Calculated properties

harmonic transition-state theory on r2SCAN+rVV10//rev-vdW-DF2 run on the reaction SiHF2* → SiF2* + H* on Si/Ti-terminated C54-TiSi2(131) (axes a < b < c) (remark: the same calculation in rev-vdW-DF2 missed its lab check on barriers) finished: log10 of the forward rate constant in s⁻¹ (200 °C) = 7.0, log10 of the forward rate constant in s⁻¹ (300 °C) = 8.2, log10 of the forward rate constant in s⁻¹ (400 °C) = 9.0, log10 of the backward rate constant in s⁻¹ (300 °C, per site at unit coverages) = 9.1
r2SCAN+rVV10 run on perovskite CaZrO3, (001) film at -2% biaxial strain, space group P21/m, pseudocubic axes a ≤ b (remark: this method missed its lab check; r2SCAN+rVV10 missed a lab check of how strain shifts anatase's soft mode) finished: soft-mode frequency along a = 217 cm-1, soft-mode frequency along b = 90 cm-1, soft-mode frequency along c = 123 cm-1, soft-mode share of the ionic permittivity along a = 0.16, soft-mode share of the ionic permittivity along b = 0.40, soft-mode share of the ionic permittivity along c = 0.25
binary-encounter-Bethe (BEB) theory on Hartree-Fock orbitals with an ωB97M-V threshold run on gaseous Rh(MeCp)(CO)2, name: dicarbonyl(methylcyclopentadienyl)rhodium (remark: not checked against measurements; Hartree-Fock's electronic state may differ from DFT's) finished: peak total electron-impact ionization cross section = 22.8 Å², electron energy at the peak of the ionization cross section = 82 eV
optB88-vdW//rev-vdW-DF2 run on reaction Rh(CH2CHCH2)2(CH2CCH2)* → Rh(CH2CHCH2)2* + CH2CCH2* on Si-terminated MnP-type RhSi(011) (axes b < a < c) (remark: the same calculation in rev-vdW-DF2 missed its lab check) finished: activation barrier from the adsorbed reactant = 0.76 eV
B2GP-PLYP-D3(BJ)//ωB97X-D3(BJ) run on gas-phase dissociative ionization e⁻ + BCl3(SMe2) → BCl2(SMe2) + Cl⁺ + 2 e⁻ (remark: not checked against measurements) finished: thermochemical threshold energy at 0 K = 17.59 eV
HSE06 on r2SCAN geometries run on amorphous Ga-Zn-O with Ga:Zn = 5:1, Ga atom (bonded to 4 O; 3.77 Å from the defect) at an O vacancy holding one H (charge -1; as H on metal; the missing O was bonded to 2 Ga and 2 Zn; nearest metals Ga at 1.4 Å, Ga at 1.7 Å, Ga at 2.1 Å, Ga at 3.0 Å and Ga at 3.6 Å) (remark: such values missed their lab check; a learned potential made the glass; metals trap two of the electrons, and in HSE06 such forms are almost never as stable as charge +1) finished: quadrupole coupling C_Q of ⁷¹Ga = 15.2 MHz
rev-vdW-DF2 run on CHCHCHCHCH* → CHCHCCHCH* + H* on the Si-terminated NiSi2(111) surface (remark: this method missed its lab check) finished: activation barrier from the adsorbed reactant = 1.03 eV
DD-r2SCAN run on monoclinic hafnium(IV) oxide, Au_{Hf} defect, μ_tot(q = +1) = 0 μB, μ_tot(q = 0) = 1 μB, q = 0 in a metastable atomic configuration (remark: one charge is never the lowest (negative U)) finished: transition level above valence band (+1/0) = 2.01 eV, transition level below conduction band (+1/0) = 4.57 eV
r2SCAN+rVV10 run on 1L-GeSe in the SnS-type phase, biaxially strained by +2%, initialized in a polar state and then relaxed (remark: not checked against measurements) finished: shortest Ge-Se distance (Ge with 5 neighbors) = 2.52 Å, longest Ge-Se distance (Ge with 5 neighbors) = 3.56 Å
r2SCAN run on wurtzite AlN containing 16.7 at.% scandium relative to total cations, (0001) film, -3% biaxial strain, Al40Sc8N48 SQS cell, homogeneous polarization switching via the h-BN-like structure (remark: the same calculation in r2SCAN+rVV10 missed its lab check; real films switch at far lower fields) finished: intrinsic coercive field from the path's steepest slope (forward) = 45.0 MV/cm, intrinsic coercive field from the path's steepest slope (backward) = 45.2 MV/cm
LAK run on Pt5InAs [P4/mmm, No. 123], geometry optimized at the r²SCAN level finished: product ρλ of resistivity and mean free path (constant mean free path, along a) = 47.1 ×10⁻¹⁶ Ω m², product ρλ of resistivity and mean free path (constant mean free path, along c) = 31.5 ×10⁻¹⁶ Ω m², product ρλ of resistivity and mean free path (constant mean free path, from the conductivity's mean over directions) = 40.4 ×10⁻¹⁶ Ω m²
r2SCAN run on Hf0.5Zr0.5O2 (polar orthorhombic, Pca2_1) co-doped with La on 12.5% and Ge on 6.25% of cation sites, with charge-compensating vacancies on 3.12% of the O sublattice, no applied stress, one SQS realization with cell contents Hf13Zr13La4Ge2O62 (remark: not checked against measurements) finished: mean optical permittivity = 4.71